| compound | case | functional | remark | result |
|---|---|---|---|---|
| ZnO:As (P6_3mc, N_As = 5.9×10²⁰ cm⁻³, substitutional on 1.39% of the Zn sublattice) | periodic charge-neutral dopants, lattice of the undoped crystal from r2SCAN, site point group m, no spin-orbit coupling | LAK on r2SCAN geometries | not checked against measurements; another form is close in energy, and other methods may prefer it | scattering potential of the dopant for conduction electrons (product of cell volume and r.m.s. matrix element, wave vector change 0.40 Å⁻¹, 0.54 eV from the band edge) 140 eV Å³ |
| F-43m AlP with [Te_P] = 1.5×10²¹ cm⁻³ (6.25% of P sites) | periodically repeated neutral dopants, lattice constants fixed at the undoped r2SCAN values, no SOC | DFT-r2SCAN | not checked against measurements | scattering potential of the dopant for conduction electrons (product of cell volume and r.m.s. matrix element, wave vector change 1.15 Å⁻¹, 0.00 eV from the band edge) 90 eV Å³ |
| wurtzite CdS (P63mc) with Al on 6.25% of the Cd sites (1.2×10²¹ cm⁻³) | periodic array of neutral dopants, at the undoped r2SCAN+rVV10 lattice, no spin-orbit coupling | DFT-r2SCAN | not checked against measurements | scattering potential of the dopant for conduction electrons (product of cell volume and r.m.s. matrix element, wave vector change 0.47 Å⁻¹, 0.85 eV from the band edge) 67 eV Å³ |
| rhombohedral (R3m) InGaZnO₄ in which 4% of the In is replaced by Ta ([Ta] = 4.9×10²⁰ cm⁻³) | periodically doped crystal, Ga and Zn segregated by layer, neutral dopants, cell held at the pristine r2SCAN size and shape, no spin-orbit interaction | DFT-r2SCAN | not checked against measurements | scattering potential of the dopant for conduction electrons (product of cell volume and r.m.s. matrix element, wave vector change 0.50 Å⁻¹, 0.80 eV from the band edge) 25 eV Å³ |
| F-43m AlAs containing 6.8×10²⁰ cm⁻³ of Se_As defects (3.12% of As sites) | periodically repeated neutral dopants, lattice constants fixed at the undoped r2SCAN values, no SOC | TASK on r2SCAN geometries | not checked against measurements | scattering potential of the dopant for conduction electrons (product of cell volume and r.m.s. matrix element, wave vector change 1.11 Å⁻¹, 0.00 eV from the band edge) 66 eV Å³ |
| 2H-WS2 (P63/mmc) with Te on 2.08% of the S sites (7.7×10²⁰ cm⁻³) | bulk layered crystal, periodic array of neutral dopants, at the undoped r2SCAN+rVV10 lattice, no spin-orbit coupling | TASK on r2SCAN+rVV10 geometries | not checked against measurements | scattering potential of the dopant for conduction electrons (product of cell volume and r.m.s. matrix element, wave vector change 0.66 Å⁻¹, 0.00 eV from the band edge) 19 eV Å³ |
| anatase TiO₂ (I41/amd) doped with Ce on 3.12% of the Ti sites (9.1×10²⁰ cm⁻³) | periodically repeated neutral dopants, lattice constants fixed at the undoped r2SCAN values, no SOC | DFT-r2SCAN | not checked against measurements | scattering potential of the dopant for conduction electrons (product of cell volume and r.m.s. matrix element, wave vector change 0.66 Å⁻¹, 0.12 eV from the band edge) 71 eV Å³ |
| anatase TiO₂ (I41/amd) containing 1.8×10²¹ cm⁻³ substitutional Hf on Ti sites (6.25% site fraction) | periodically repeated neutral dopants, lattice constants fixed at the undoped r2SCAN values, no SOC | LAK on r2SCAN geometries | not checked against measurements | scattering potential of the dopant for conduction electrons (product of cell volume and r.m.s. matrix element, wave vector change 0.66 Å⁻¹, 0.12 eV from the band edge) 38 eV Å³ |
| F-43m BP with [O_P] = 2.7×10²¹ cm⁻³ (6.25% of P sites) | neutral dopants in a periodic supercell, lattice constants fixed at the undoped r2SCAN values, 3m site symmetry, without SOC | DFT-r2SCAN | not checked against measurements | scattering potential of the dopant for conduction electrons (product of cell volume and r.m.s. matrix element, wave vector change 1.39 Å⁻¹, 0.10 eV from the band edge) 12 eV Å³ |
| rhombohedral (R3m) InGaZnO₄ in which 4% of the In is replaced by Zr ([Zr] = 4.9×10²⁰ cm⁻³) | periodically doped crystal, Ga and Zn segregated by layer, neutral dopants, cell held at the pristine r2SCAN size and shape, no spin-orbit interaction | TASK on r2SCAN geometries | not checked against measurements | scattering potential of the dopant for conduction electrons (product of cell volume and r.m.s. matrix element, wave vector change 0.50 Å⁻¹, 0.80 eV from the band edge) 30 eV Å³ |
| R3m-phase InGaZnO₄ doped on the Zn site at Mn/(Mn + Zn) = 11.1 at.% (1.4×10²¹ Mn atoms/cm³) | periodically doped crystal, Ga and Zn segregated by layer, neutral dopants, cell held at the pristine r2SCAN size and shape, no spin-orbit interaction | TASK on r2SCAN geometries | not checked against measurements | scattering potential of the dopant for conduction electrons (product of cell volume and r.m.s. matrix element, wave vector change 0.73 Å⁻¹, 1.51 eV from the band edge) 19 eV Å³ |
| rhombohedral (R3m) InGaZnO₄ in which 1.56% of the O is replaced by I ([I] = 7.7×10²⁰ cm⁻³) | Ga/Zn layer-ordered crystal, charge-neutral dopants repeated periodically, Ga_1Zn_3-coordinated site, cell at the pristine-host r2SCAN lattice, spin-orbit omitted | LAK on r2SCAN geometries | not checked against measurements | scattering potential of the dopant for conduction electrons (product of cell volume and r.m.s. matrix element, wave vector change 0.60 Å⁻¹, 1.09 eV from the band edge) 11 eV Å³ |
| F-43m BP with [Ge_B] = 2.7×10²¹ cm⁻³ (6.25% of B sites) | periodically repeated neutral dopants, lattice constants fixed at the undoped r2SCAN values, no SOC | HSE06 on r2SCAN geometries | not checked against measurements | scattering potential of the dopant for conduction electrons (product of cell volume and r.m.s. matrix element, wave vector change 1.39 Å⁻¹, 0.10 eV from the band edge) 87 eV Å³ |
| rutile GeO2 (P42/mnm) with Nb on 2.08% of the Ge sites (7.5×10²⁰ cm⁻³) | periodic array of neutral dopants, at the undoped r2SCAN lattice, no spin-orbit coupling | TASK on r2SCAN geometries | not checked against measurements | scattering potential of the dopant for conduction electrons (product of cell volume and r.m.s. matrix element, wave vector change 0.62 Å⁻¹, 1.07 eV from the band edge) 35 eV Å³ |
| F-43m InSb containing 2.3×10²⁰ cm⁻³ of Bi_Sb defects (1.56% of Sb sites) | periodically repeated neutral impurity, at the pure host's r2SCAN+rVV10 lattice constants, SOC not included | LAK on r2SCAN geometries | not checked against measurements | scattering potential of the dopant for conduction electrons (product of cell volume and r.m.s. matrix element, wave vector change 0.83 Å⁻¹, 0.75 eV from the band edge) 27 eV Å³ |
| MgZnO2 (Pmc21) with Ce on 6.25% of the Mg sites (1.3×10²¹ cm⁻³) | ordered alloy, periodic array of neutral dopants, at the undoped r2SCAN lattice, no spin-orbit coupling | HSE06 on r2SCAN geometries | not checked against measurements | scattering potential of the dopant for conduction electrons (product of cell volume and r.m.s. matrix element, wave vector change 0.74 Å⁻¹, 1.26 eV from the band edge) 38 eV Å³ |
| α-Ga2O3 (R-3c) with Cl on 1.04% of the O sites (6.5×10²⁰ cm⁻³) | periodic array of neutral dopants, at the undoped r2SCAN lattice, no spin-orbit coupling | LAK on r2SCAN geometries | not checked against measurements | scattering potential of the dopant for conduction electrons (product of cell volume and r.m.s. matrix element, wave vector change 0.59 Å⁻¹, 1.04 eV from the band edge) 28 eV Å³ |
| F-43m GaSb with [Se_Sb] = 1.1×10²¹ cm⁻³ (6.25% of Sb sites) | periodically repeated neutral impurity, at the pure host's r2SCAN+rVV10 lattice constants, SOC not included | DFT-r2SCAN | not checked against measurements | scattering potential of the dopant for conduction electrons (product of cell volume and r.m.s. matrix element, wave vector change 1.03 Å⁻¹, 0.17 eV from the band edge) 93 eV Å³ |
| P42/mnm phase of SnO₂ containing 1.1×10²¹ vanadium atoms per cm³ in place of 4.17% of its tin atoms | periodically repeated neutral dopants, lattice constants fixed at the undoped r2SCAN values, no SOC | HSE06 on r2SCAN geometries | not checked against measurements | scattering potential of the dopant for conduction electrons (product of cell volume and r.m.s. matrix element, wave vector change 0.65 Å⁻¹, 1.50 eV from the band edge) 56 eV Å³ |
| Nb-doped In₂O₃ (Ia-3, 4.8×10²⁰ cm⁻³, 1.56% of In sites substituted) | periodic neutral impurity centers of point group 2, first coordination shell of 6 O, pristine r2SCAN lattice vectors, non-SOC calculation | DFT-r2SCAN | not checked against measurements | scattering potential of the dopant for conduction electrons (product of cell volume and r.m.s. matrix element, wave vector change 0.54 Å⁻¹, 0.99 eV from the band edge) 66 eV Å³ |
| Fd-3m diamond doped to a level of 2.8×10²¹/cm³ by replacing 1.56% of its C with Sn | periodically repeated neutral dopants, lattice constants fixed at the undoped r2SCAN values, no SOC | HSE06 on r2SCAN geometries | not checked against measurements | scattering potential of the dopant for conduction electrons (product of cell volume and r.m.s. matrix element, wave vector change 0.88 Å⁻¹, 0.00 eV from the band edge) 25 eV Å³ |
| F-43m GaAs containing 6.9×10²⁰ cm⁻³ of P_As defects (3.12% of As sites) | periodically repeated neutral dopants, lattice constants fixed at the undoped r2SCAN values, no SOC | HSE06 on r2SCAN geometries | not checked against measurements | scattering potential of the dopant for conduction electrons (product of cell volume and r.m.s. matrix element, wave vector change 0.96 Å⁻¹, 0.42 eV from the band edge) 12 eV Å³ |
| GaN:Zr (P6_3mc, N_Zr = 6.1×10²⁰ cm⁻³, substitutional on 1.39% of the Ga sublattice) | periodically repeated neutral dopants, lattice constants fixed at the undoped r2SCAN values, no SOC | DFT-r2SCAN | not checked against measurements | scattering potential of the dopant for conduction electrons (product of cell volume and r.m.s. matrix element, wave vector change 0.40 Å⁻¹, 0.65 eV from the band edge) 41 eV Å³ |
| F-43m GaAs containing 3.4×10²⁰ cm⁻³ of Y_Ga defects (1.56% of Ga sites) | periodically repeated neutral dopants, lattice constants fixed at the undoped r2SCAN values, no SOC | LAK on r2SCAN geometries | not checked against measurements | scattering potential of the dopant for conduction electrons (product of cell volume and r.m.s. matrix element, wave vector change 0.96 Å⁻¹, 0.43 eV from the band edge) 49 eV Å³ |